Computed values

formula, symmetry, theory, result
NiCo3V12, "Pmmm, #47", r²SCAN, reflectance (450 nm) 63 %; reflectance (550 nm) 72 %; reflectance (633 nm) 70 %; reflectance (650 nm) 71 %
Rh4IrPt7, P-3m1, r²SCAN, mean Bader basin volume (Rh) 13.7 Å³; mean Bader basin volume (Ir) 14.6 Å³; mean Bader basin volume (Pt) 15.2 Å³
CoTiTe2, Cmce, r2SCAN+rVV10, nearest neighbours (Co–Te) 2.50 Å; nearest neighbours (Co–Ti) 2.55 Å
alpha-LiSiON, -, r²SCAN, field gradient Vzz (Li) 0.161 ×10²¹ V/m²; field gradient's asymmetry (Li) 0.36; quadrupole coupling size (Li) 0.155 MHz; highest NQR line (Li) 0.079 MHz; field gradient Vzz (Si) -2.66 ×10²¹ V/m²; field gradient's asymmetry (Si) 0.19
Au2PdNb, "P4/mmm, #123", r²SCAN, permittivity at 633 nm (ε1) -11; permittivity at 633 nm (ε2) 21
ordered Cd0.5Zn0.5S, "R3m, #160", HSE06, theoretical least direct gap 2.43 eV; theoretical band gap with spin-orbit coupling 2.42 eV
ZnIrFeV, "F-43m, #216", r²SCAN, theoretical band gap 0.00 eV
ordered Cs0.5Rb2.5Bi, "P3m1, #156", r2SCAN+rVV10, hole mass (in the ab plane) 2.4 m_e; hole mass (along c) 3.2 m_e